Simulation summary

* an O vacancy with added H near the interface of amorphous HfO2 on amorphous SiO2, 2.7 Å into the amorphous HfO2 from interface 1: HISS (remark: one site in one model; a metastable level in HSE06; the glass itself may hold the carrier; the same calculation in HSE06 missed its lab check) (+1/0) charge transition level above the VBM of amorphous HfO2 5.80 eV
* V_O + H near the interface of a-HfO2 on a-Al2O3, a-Al2O3 side of interface 1, d = 0.9 Å: HSE (remark: one site in one model; includes a wider rearrangement of the stack; this method missed its lab check) (+1/-1) charge transition level above the VBM of amorphous HfO2 4.49 eV